Computed values

Formula, Case, Functional, Remark, "Core-level Hf 4f7/2 binding energy (from the vacuum level of the adsorbate-free surface, calibrated to one measured line) [eV]"
OH-terminated amorphous HfO2 (6.7 OH nm⁻²), "Hf atom (bonded to 4 F, and to 3 O of the surface) of intact adsorbed HfF4, areal coverage of 0.84 per square nanometer", PBEsol ΔSCF on r2SCAN+rVV10 geometries, "its lab check passed, but had no case like this; one small patch, and a learned potential made the glass; its calibration, in a metal, may not carry over; less sure for a transition metal in a compound", 21.53